polar orthorhombic (Pca21) Hf0.5Zr0.5O2 with Gd on 6.25% of the cation sites and compensating vacancies on 1.56% of the O sites, (001) film at +2% biaxial strain, one quasi-random Hf15Zr15Gd2O63 cell, single domain, axis 1 the long one and 3 along the polarization as counted from fluorite by r²SCAN+rVV10 (remark: not checked against measurements) → effective piezoelectric coefficient d33,f of a clamped film along the film normal -6.16 pm/V
C₂H₆ adsorbed on the amorphous SiO₂ surface carrying 4.1 OH per square nanometre, coverage 0.69 per nm², intact by ωB97M-V//r²SCAN+rVV10 (remark: the same calculation in r2SCAN+rVV10 missed its lab check; one small patch, and a learned potential made the glass; the surface is metastable, as it has a lower form) → E_ads (negative for stable adsorption) -0.37 eV
GaAs [F-43m], coherent twin boundary on (111), a rotation twin, under 3% tensile strain along the plane's normal, counting the work against that constant stress by LDA on r²SCAN geometries → potential energy offset for electrons across the fault, cation-face side minus anion-face side -0.005 eV
Br-adsorbed Ru(0001) (θ = 4.0 Br/nm², initially adsorbate-free surface), reaction Br(g) → Br(surface), 0.76 nm² cell by rev-vdW-DF2//r²SCAN+rVV10 (remark: r2SCAN+rVV10 missed its lab check) → integral reaction energy at this coverage, averaged from zero coverage -3.73 eV
gas-phase dissociative ionization e⁻ + HfCl3(StBu) → HfCl2(StBu)⁺ (rearranged) + Cl + 2 e⁻ by B2GP-PLYP-D3(BJ)//ωB97X-D3(BJ) (remark: not checked against measurements) → 0 K thermochemical limit for the reaction 11.66 eV
c-BN, Mo-for-B substitution (Mo_{B}), charge +1, 2 unpaired electrons, no free-carrier scattering, 1e20 defects/cm³ by r²SCAN + T-matrix and Boltzmann transport (remark: this method missed its lab check on dopants that give free carriers; the defect's scattering is probably a little low; leaves out scattering by the defect's spin or reorientation) → κ_lat at 300 K with the defect modeled as a pure force-constant perturbation 361 W/m·K
fluorine incorporated in place of oxygen in an amorphous oxide of In, Ga and Zn in the atomic ratio 3:2:1, at an O site originally bonded to Ga at 1.88 Å, Ga at 1.89 Å, In at 2.25 Å, In at 2.29 Å by DFT-HSE06 (remark: a learned potential made the glass; not checked against measurements; one site in one model) → reaction energy ΔE for V_O (charge 0) + ½F₂ → filled site (charge +1) with EF at the conduction band minimum (negative if favourable) -4.26 eV, reaction energy ΔE for V_O (charge +2) + ½F₂ → filled site (charge +1) with EF at the conduction band minimum (negative if favourable) -4.67 eV
the gas-phase reaction Ga(NEt2) → GaH + EtN=CHMe by r²SCAN-D4//PBE0-D3(BJ) (remark: not checked against measurements; the saddle lies below the separated products) → ΔH‡_298K for a single step 120.0 kJ mol⁻¹
one HF molecule on free-standing graphene with a six-atom hole (one ring) whose 6 rim atoms each carry one H by RPBE-D3(0) on r²SCAN+rVV10 geometries (remark: r2SCAN+rVV10 missed its lab check on the few such cases measured) → adsorption energy E_ads in the physisorbed state (negative when bound) -0.232 eV
amorphous In-Ga-Zn oxide (In:Ga:Zn = 1:1:4), In atom (neighbours O at 2.08, 2.10, 2.14, 2.18 and 2.41 Å; nearest metal Zn at 3.23 Å; 2.12 Å from the defect) at an O vacancy (charge +2; the missing O was bonded to 1 In, 1 Ga and 1 Zn; nearest metals Ga at 1.9 Å, In at 2.1 Å, Zn at 2.3 Å, Zn at 3.2 Å and Zn at 3.3 Å) by HSE06 on r²SCAN geometries (remark: such values missed their lab check, which had only other elements; a learned potential made the glass; includes a lasting rearrangement of the glass) → ¹¹⁵In quadrupolar coupling constant C_Q -197 MHz, electric-field-gradient (EFG) asymmetry η 0.65
TiN(111) with a full monolayer of O at the next-layer N lattice sites and 1/3 ML H bonded to O, MoO2Br2 adsorbed, 0.93 nm² cell, gas at 10 Pa by transition-state theory on rev-vdW-DF2//r²SCAN+rVV10 (remark: not checked against measurements; crowded by its periodic images; the adsorbed molecule is an ion) → log10(equilibrium coverage) of the molecularly adsorbed species at 250 °C, as a fraction of sites and with reactions neglected -4.0
amorphous phase of In-Ga-Zn-O with 2:1:2 cation stoichiometry, Zn atom (bonded to 4 O; 3.78 Å from the defect) at an O vacancy holding one H (charge +1; as H on metal; the missing O was bonded to 3 In and 1 Ga; nearest metals Ga at 1.8 Å, In at 2.4 Å, In at 2.5 Å, In at 2.5 Å and Ga at 3.6 Å) by DFT-r2SCAN (remark: not checked against measurements; a learned potential made the glass; without the cell's charged background, about 0.2 eV higher per unit of positive charge; with the core hole its sign may differ) → initial-state Zn 1s binding energy relative to the average for zinc in the defect-free film 0.60 eV, change in the atom's initial-state Zn 1s binding energy on introducing the defect 0.35 eV
Ta in place of Hf paired with N in place of O at the 180° domain wall on (010) in polar orthorhombic (Pca21) HfO2, with the tetragonal pattern reversed and the polar layers in register, which is locally Pbca, charge 0, defect at (0, 0, 0) and (0.25, -0.25, 0.25) of the non-polar parent's cell, 3-fold O site, one defect per 53 Å² of wall by LDA on r²SCAN+rVV10 geometries (remark: not checked against measurements) → defect–domain-wall binding energy (positive = attractive) 0.078 eV, abs(ΔE) between the two domains 0.001 eV
gas-phase reaction Fe(CO)4 → Fe(CO)3 + CO by PBE0-D3(BJ) (remark: this method missed its lab check; a ground state's spin is unsure) → reaction enthalpy for bond cleavage at 298 K 141.5 kJ mol⁻¹, reaction entropy at 298 K and 1 bar 157 J/(mol K)
H loss from cyclo[C(CHCH)CHCHCHCH]* to the surface, giving cyclo[C(CCH)CHCHCHCH]* + H*, on Al/Co-terminated CoAl(110) by r²SCAN+rVV10//rev-vdW-DF2 (remark: the same calculation in rev-vdW-DF2 missed its lab check; the slab's lower magnetic state isn't used) → transition-state energy relative to the adsorbed reactant 0.59 eV
tungsten incorporated on the molybdenum sublattice at the [11̄0]-axis (112) symmetric tilt grain boundary of C11b-phase MoSi₂, 4.89 solute atoms per nm² by PBEsol + Landauer transport (remark: the same calculation in r2SCAN missed its lab check on pure metals' clean boundaries; the solute hardly binds there; the solute's site lies off the boundary plane; may not be converged; sensitive to the cell, as the crystal has few channels) → added area-specific resistance vs. the undoped boundary -0.1 fΩ m², areal resistance 13.7 fΩ m², electron reflection coefficient R (mean) 66.4 %, conductance per area from the Landauer formula 0.04861 ×10¹⁵ S/m²
hydroxylated monoclinic ZrO2(-111), with 4.5 bridging OH per nm², O atom (in C5H9O2; bonded to C, and to Zr of the surface; accepting an H bond from O; one of 2 alike) of reacted tBuCOOH (split into C5H9O2 (on Zr) and H (on O)), coverage 0.75 per nm² by HSE06 ΔSCF on r²SCAN+rVV10 geometries (remark: not checked against measurements; other products may be lower) → core-level O 1s binding-energy shift (relative to O bonded to C in gaseous tBuCOOH) -1.36 eV
the reaction CH3CH* → CH3* + CH* on Rh(111) by RPBE//rev-vdW-DF2 → transition-state energy relative to the adsorbed reactant 0.99 eV
polar orthorhombic (Pca21) ZrO2 with Y on 6.25% of the cation sites and compensating vacancies on 1.56% of the O sites, with the dopants filling adjacent cation planes in turn, normal to the polar phase's b axis, stress-free, Zr30Y2O63 cell, lowest unconstrained path found for polarization reversal in 32 formula units by HSE06 on r²SCAN+rVV10 geometries (remark: not checked against measurements) → energy barrier for polarization reversal 21.0 meV per formula unit
Hf(NEtMe)4 adsorbed on β-Si3N4(0001) with 6.0 NH2 and 6.0 NH per nm², coverage 0.67 per nm², intact by ωB97M-V//r²SCAN+rVV10 (remark: not checked against measurements) → E_ads (negative for stable adsorption) -0.98 eV
rutile-structured TiO₂ with Al-for-Ti and F-for-O substitutions (1 and 1, respectively, per 8-f.u. supercell), lowest arrangement found, (110) film clamped to the lattice of SnO2, space group P1, the ideal rutile cell's axes a ≤ b by PBEsol on r²SCAN+rVV10 geometries (remark: this method missed its lab check) → electronic contribution to the permittivity along a 6.00, electronic dielectric constant ε∞ along b 5.88, ε^∞_cc 6.10
Ag [Fm-3m], cleavage through a sheet of Cu on Ag sites in the (111) plane, 3.42 Cu per nm² or 1 per 4 primitive cells of the plane, neutral cell, cut between atomic planes 2.37 Å apart by DFT-r2SCAN (remark: not checked against measurements) → change in rigid work of separation per Cu atom relative to the pure crystal 0.21 eV, maximum traction under rigid separation 13.1 GPa, relative change in cohesive strength (peak traction) vs. the pure crystal 7.2 %
wurtzite GaN, Sc-for-Ga substitution (Sc_{Ga}), neutral, 1e20 defects/cm³ by HSE06 (partly with r²SCAN force constants) + T-matrix and Boltzmann transport (remark: the same calculation in r2SCAN missed its lab check; from a small supercell, whose images affect the defect strongly) → mean phonon-defect scattering rate at 1 THz (mass perturbation only) 0.0054 ns⁻¹, mean phonon-defect scattering rate at 1.5 THz (mass perturbation only) 0.027 ns⁻¹, mean phonon-defect scattering rate at 2 THz (mass perturbation only) 0.088 ns⁻¹, mean phonon-defect scattering rate at 3 THz (mass perturbation only) 0.48 ns⁻¹, mean phonon-defect scattering rate at 4 THz (mass perturbation only) 2.0 ns⁻¹, mean phonon-defect scattering rate at 6 THz (mass perturbation only) 17 ns⁻¹
gas-phase ion-pair formation e⁻ + HfEtCl3 → HfEtCl2⁺ (rearranged) + Cl⁻ + e⁻ by B2GP-PLYP-D3(BJ)//ωB97X-D3(BJ) (remark: not checked against measurements) → 0 K thermochemical limit for the reaction 8.67 eV